Formula & Symmetry & Case & Functional & Remark & Result & experimental value \\
\hline
Ga₃B₄P₇ & I4̄m2 & 1.5 GPa & r²SCAN & - & lowest optical phonon frequency at Γ (imaginary shown as negative) 85.97 cm⁻¹ & - \\
In₃Se₂S₂ & C2/m & - & r2SCAN+D3(BJ) & - & ΔE_f -0.7 eV atom⁻¹ & - \\
TiAg₂ & P4/nmm & - & HISS & - & Hill shear modulus 43.16 GPa; Hill Young's modulus E_H 113.3 GPa; second-order elastic constant C11 208.1 GPa; second-order elastic constant C12 30.24 GPa; second-order elastic constant C13 75.94 GPa; second-order elastic constant C33 130.9 GPa & - \\
MnVCo6Si4 & C2/m & - & SevenNet-0 (machine-learned potential) & doubtful: it relaxed to a cell whose proportions differ from the given one's by over 8% & Hill shear modulus 83.00 GPa; Hill Young's modulus E_H 224.1 GPa; Poisson's ratio from the Hill-averaged bulk and shear moduli 0.350; longitudinal sound velocity v_l (polycrystalline) 7.050 km s⁻¹; transverse sound velocity v_t of the polycrystalline aggregate 3.389 km s⁻¹; Θ_D (elastic) 510.9 K & - \\
Ti₂Zr₂N₃ & C2/m & in the Ti₂V₂N₃ lattice & r²SCAN & - & density of states within about 0.2 eV of the Fermi energy 0.346 states/eV per atom & - \\
Co₄Ir₂Ni₃ & C2/m & - & PBEsol+DMFT & - & largest long-lived d-shell local moment in the paramagnetic state 0.602 μB; max. instantaneous d moment 1.599 μB; quasi-particle mass in units of the bare band mass 1.853 & - \\
rutile RuO₂ & - & shear strain of +1.8% between the [110] and [001] directions & HSE12s & - & density of states within about 0.2 eV of the Fermi energy 0.149 states/eV per atom & - \\
Co₂Ni₄Pt₃ & C2/m & - & PBEsol & - & volume per atom 12 Å³/atom & - \\
Li2InAlSe4 & I-4 & - & HSE06 & - & theoretical band gap 3.2 eV & - \\
TaNiP & P-6m2 & - & HSE06 & - & density of states within about 0.2 eV of the Fermi energy 0.144 states/eV per atom & - \\
CaAg₄Sb₂ & R3̄m & - & PBEsol & - & crystal density 7.958 g/cm^3; average nearest-neighbor distance 2.846 Å; lattice parameter a 4.656 Å; c-axis lattice parameter 23.84 Å; ⟨d⟩ from the Ca site to its 14 NNs 3.405 Å & - \\
LiSr2CuAs2 & P-6m2 & - & PBEsol & - & direction-averaged hole mass m_h (harmonic mean) 0.109 m_e; Hill shear modulus 40.76 GPa; Hill Young's modulus E_H 97.40 GPa; second-order elastic constant C11 125.3 GPa; second-order elastic constant C12 27.22 GPa & - \\
LaScNiCu & Amm2 & - & PBEsol & without LO-TO splitting & highest Γ-point phonon frequency 198 cm⁻¹ & - \\
K₃VSe₄ & I4̄3m & - & HSE06 & - & theoretical band gap 2.0 eV & - \\
Te & P3121 & - & r²SCAN & - & Hill shear modulus 11.30 GPa; Hill Young's modulus E_H 27.54 GPa; second-order elastic constant C11 20.67 GPa; second-order elastic constant C12 5.39 GPa; second-order elastic constant C13 16.70 GPa & shear modulus 16 GPa (trigonal), Young's modulus 41.3 GPa (298 K, crystallographic direction not reported), C11 32.7 GPa (trigonal, single crystal, constant electric field), C12 9 GPa (single crystal, 293 K, ultrasonic), C13 24.9 GPa (trigonal, single crystal, 298 K) \\
CdRhNiHg & F4̄3m & - & HSE06 & - & theoretical band gap 0.0 eV & - \\